Calculated properties

hydroxylated m-ZrO$_{2}$($\bar{1}$11) with 4.5 × 10¹⁴ bridging OH/cm², HfCl4 adsorbed on a full inhibitor layer of butanethiol (bound by BuSH + OH* → C4H9S* + H2O; 3.0 per nm²), 1.33 nm² of surface per supercell by transition-state theory on ωB97M-V//r²SCAN+rVV10 (remark: not checked against measurements; with estimated vibrations) -> Arrhenius activation energy for molecular desorption (250 °C) 2.70 eV, base-10 logarithm of the rate constant for desorption of the intact molecule in s⁻¹ at 150 °C -14.9, base-10 logarithm of the rate constant for desorption of the intact molecule in s⁻¹ at 250 °C -8.7, base-10 logarithm of the rate constant for desorption of the intact molecule in s⁻¹ at 350 °C -4.5
bare molybdenum(110), TaCl5 adsorbed on a full inhibitor layer of (dimethylamino)trimethylsilane (bound by SiMe3(NMe2) → SiC5H14N* + ½ H2; 2.0 per nm²), 1.54 nm² of surface per supercell by transition-state theory on rev-vdW-DF2//r²SCAN+rVV10 (remark: not checked against measurements; with estimated vibrations) -> Arrhenius activation energy for molecular desorption (400 °C) 0.66 eV, base-10 logarithm of the rate constant for desorption of the intact molecule in s⁻¹ at 250 °C 11.2, base-10 logarithm of the rate constant for desorption of the intact molecule in s⁻¹ at 400 °C 12.7
non-crystalline HfO$_{2}$ with 6.7 surface OH groups per square nanometer, tetrakis(ethylmethylamido)hafnium adsorbed on a full inhibitor layer of trimethoxy(propyl)silane (bound by Si(nPr)(OMe)3 + H* → SiC5H13O2* + CH4O; 2.5 per nm²), less one molecule per cell,, 1.19 nm² of surface per supercell by transition-state theory on r²SCAN+rVV10 (remark: not checked against measurements; crowded by its periodic images; one patch of a glass that a learned potential made; with estimated vibrations) -> Arrhenius activation energy for molecular desorption (250 °C) 0.87 eV, log10(ν$_{des}$ / s⁻¹) for desorption of the intact molecule at 250 °C 20.4, base-10 logarithm of the rate constant for desorption of the intact molecule in s⁻¹ at 150 °C 10.0, base-10 logarithm of the rate constant for desorption of the intact molecule in s⁻¹ at 250 °C 12.0
β-Si$_{3}$N$_{4}$(0001) with 6.0 OH/nm² and 6.0 NH/nm², bis(dimethylamino)dimethylsilane adsorbed, 1.50 nm² of surface per supercell by transition-state theory on r²SCAN+rVV10 (remark: not checked against measurements; the slab has a lower form) -> Arrhenius activation energy for molecular desorption (250 °C) 0.91 eV, log10(ν$_{des}$ / s⁻¹) for desorption of the intact molecule at 250 °C 18.2, base-10 logarithm of the rate constant for desorption of the intact molecule in s⁻¹ at 150 °C 7.4, base-10 logarithm of the rate constant for desorption of the intact molecule in s⁻¹ at 250 °C 9.5, base-10 logarithm of the rate constant for desorption of the intact molecule in s⁻¹ at 350 °C 10.9, base-10 logarithm of the rate constant for desorption of the intact molecule in s⁻¹ at 450 °C 11.8
non-crystalline SiO$_{2}$ with 4.1 surface OH groups per square nanometer, bis(tert-butylimido)bis(dimethylamido)molybdenum adsorbed on a full inhibitor layer of butylphosphonic acid (bound by BuPO3H2 + OH* → PC4H10O3* + H2O; 3.4 per nm²), less one molecule per cell,, 1.45 nm² of surface per supercell by transition-state theory on HSE06-D3(BJ)//r²SCAN+rVV10 (remark: not checked against measurements; one patch of a glass that a learned potential made; the slab has a lower form; with estimated vibrations) -> Arrhenius activation energy for molecular desorption (250 °C) 0.97 eV, base-10 logarithm of the rate constant for desorption of the intact molecule in s⁻¹ at 150 °C 8.2, base-10 logarithm of the rate constant for desorption of the intact molecule in s⁻¹ at 250 °C 10.4, base-10 logarithm of the rate constant for desorption of the intact molecule in s⁻¹ at 350 °C 11.9
bare tungsten(110), (tert-butylimido)tris(dimethylamido)tantalum adsorbed, 1.13 nm² of surface per supercell by transition-state theory on optB88-vdW//r²SCAN+rVV10 (remark: not checked against measurements) -> Arrhenius activation energy for molecular desorption (250 °C) 3.99 eV, base-10 logarithm of the rate constant for desorption of the intact molecule in s⁻¹ at 150 °C -23.6, base-10 logarithm of the rate constant for desorption of the intact molecule in s⁻¹ at 250 °C -14.5, base-10 logarithm of the rate constant for desorption of the intact molecule in s⁻¹ at 350 °C -8.3, base-10 logarithm of the rate constant for desorption of the intact molecule in s⁻¹ at 450 °C -3.9
bare ruthenium(0001), dicarbonyl(cyclopentadienyl)(ethyl)ruthenium adsorbed on a full inhibitor layer of (dimethylamino)trimethylsilane (bound by SiMe3(NMe2) → SiC5H14N* + ½ H2; 1.9 per nm²), less one molecule per cell,, 1.57 nm² of surface per supercell by transition-state theory on r²SCAN+rVV10 (remark: not checked against measurements; with estimated vibrations) -> Arrhenius activation energy for molecular desorption (250 °C) 3.29 eV, log10(ν$_{des}$ / s⁻¹) for desorption of the intact molecule at 250 °C 19.9, base-10 logarithm of the rate constant for desorption of the intact molecule in s⁻¹ at 150 °C -19.3, base-10 logarithm of the rate constant for desorption of the intact molecule in s⁻¹ at 250 °C -11.8, base-10 logarithm of the rate constant for desorption of the intact molecule in s⁻¹ at 350 °C -6.7
amorphous Al2O3 with 7.2 OH per nm², isopropoxodimethylaluminium adsorbed on a full inhibitor layer of acetic acid (bound by AcOH + OH* → C2H3O2* + H2O; 5.4 per nm²), 1.11 nm² cell by transition-state theory on ωB97M-V//r²SCAN+rVV10 (remark: not checked against measurements; one patch of a glass that a learned potential made; the reference layer relaxed to a lower form; the slab has a lower form; with estimated vibrations) -> Arrhenius activation energy for molecular desorption (250 °C) 1.46 eV, base-10 logarithm of the rate constant for desorption of the intact molecule in s⁻¹ at 150 °C 5.4, base-10 logarithm of the rate constant for desorption of the intact molecule in s⁻¹ at 250 °C 8.7, base-10 logarithm of the rate constant for desorption of the intact molecule in s⁻¹ at 350 °C 11.0
clean TiN (100) facet, TiCl4 adsorbed on a full inhibitor layer of bis(dimethylamino)dimethylsilane (bound by SiMe2(NMe2)2 → SiC4H12N* + C2H6N*; 1.1 per nm²), 1.78 nm² of surface per supercell by transition-state theory on r²SCAN+rVV10 (remark: not checked against measurements; with estimated vibrations) -> Arrhenius activation energy for molecular desorption (250 °C) 2.99 eV, log10(ν$_{des}$ / s⁻¹) for desorption of the intact molecule at 250 °C 18.2, base-10 logarithm of the rate constant for desorption of the intact molecule in s⁻¹ at 150 °C -17.5, base-10 logarithm of the rate constant for desorption of the intact molecule in s⁻¹ at 250 °C -10.7, base-10 logarithm of the rate constant for desorption of the intact molecule in s⁻¹ at 350 °C -6.1
Si(100)-(2×1) with one Si–OH and one Si–H per dimer and all Si–OH sites along the same edge of the row, aniline adsorbed, 1.18 nm² of surface per supercell by transition-state theory on r²SCAN+rVV10 (remark: not checked against measurements) -> Arrhenius activation energy for molecular desorption (250 °C) 0.66 eV, log10(ν$_{des}$ / s⁻¹) for desorption of the intact molecule at 250 °C 17.8, base-10 logarithm of the rate constant for desorption of the intact molecule in s⁻¹ at 150 °C 9.9, base-10 logarithm of the rate constant for desorption of the intact molecule in s⁻¹ at 250 °C 11.4, base-10 logarithm of the rate constant for desorption of the intact molecule in s⁻¹ at 350 °C 12.4, base-10 logarithm of the rate constant for desorption of the intact molecule in s⁻¹ at 450 °C 13.1
bare copper(111), trimethylaluminium adsorbed on a full inhibitor layer of butanethiol (bound by BuSH → C4H9S* + ½ H2; 6.1 per nm²), less one molecule per cell,, 1.48 nm² of surface per supercell by transition-state theory on r²SCAN+rVV10 (remark: not checked against measurements; with estimated vibrations) -> Arrhenius activation energy for molecular desorption (250 °C) 0.52 eV, log10(ν$_{des}$ / s⁻¹) for desorption of the intact molecule at 250 °C 17.4, base-10 logarithm of the rate constant for desorption of the intact molecule in s⁻¹ at 150 °C 11.2, base-10 logarithm of the rate constant for desorption of the intact molecule in s⁻¹ at 250 °C 12.4
clean C54-TiSi$_{2}$(001) surface, tricarbonyl(1,3-cyclohexadiene)ruthenium adsorbed, 1.57 nm² of surface per supercell by transition-state theory on rev-vdW-DF2//r²SCAN+rVV10 (remark: not checked against measurements; includes a rearrangement of the surface; the adsorbed molecule has a nearly broken bond; the slab has a lower form) -> Arrhenius activation energy for molecular desorption (250 °C) 2.97 eV, base-10 logarithm of the rate constant for desorption of the intact molecule in s⁻¹ at 150 °C -13.8, base-10 logarithm of the rate constant for desorption of the intact molecule in s⁻¹ at 250 °C -7.0, base-10 logarithm of the rate constant for desorption of the intact molecule in s⁻¹ at 350 °C -2.4, base-10 logarithm of the rate constant for desorption of the intact molecule in s⁻¹ at 450 °C 0.8